Q: What does PBE give for LuGa2AlO6 (space group Cm, No. 8) (at 3 GPa)?
A: The density is 6.177 g/cm³, the mean distance to the nearest neighbour is 1.879 Å and the mean distance from the Lu site to its 6 nearest neighbours is 2.213 Å.

Task: estimate the r2SCAN+rVV10 result for IrOTe (space group P3m1, No. 156).
Answer: density 11.00 g/cm³, mean distance to the nearest neighbour 2.353 Å, lattice constant a 3.538 Å and mean distance from the Ir site to its 6 nearest neighbours 2.402 Å